Computed values

With r2SCAN, we obtain for Sc3GaO6 (R-3, rhombohedral) a cell volume per atom of 11 Å^3/atom.
With r2SCAN+rVV10, we obtain for the (310) spinel MgSc2Se4 surface an E_surf of 0.8 J/m².
Calculations on NdNiGe2 (Cmcm) with r2SCAN yield a shear modulus of elasticity of 55 GPa and a modulus of elasticity in tension of 140 GPa.
Calculations on AgCu2PTe4 (I-42m, tetragonal) with r2SCAN+rVV10 yield a density ρ of 6.06 g/cm³, an energy relative to the most stable decomposition products of 64 meV/atom, an energy of cohesion of 3.13 eV/atom and a N(E_F) of 0.01 per eV per atom.
With r2SCAN, we obtain for the (102) MgNiIn4 surface (I4/mcm, tetragonal) (NSP calculation) an E_vac − E_F of 4.1 eV.
Calculations on ErCrF6 (P312, trigonal) with r2SCAN+U yield a cell volume per atom of 13 Å^3/atom.
Calculations on In3SiCN3 (Pm, monoclinic) (ion: Cu, by: interstitial, directions: 1) with r2SCAN (on a learned potential's structures, which DFT didn't relax again where its forces were small, with any size correction from that potential's own relaxations) yield an interstitial Cu migration barrier along the lowest-energy path of 0.769 eV.
With r2SCAN, we obtain for Y15RuAu16 (Fm-3m, cubic) a B_0 of 89 GPa.